crystal & symmetry & functional & result \\
\hline
BaCaIr2Si2 & P4mm & r2SCAN+rVV10 & formation energy -0.82 eV/atom \\
Cr2F5 (chromium(II,III) fluoride) & C2/c & r2SCAN+U & nearest neighbours (Cr–F) 1.89 Å \\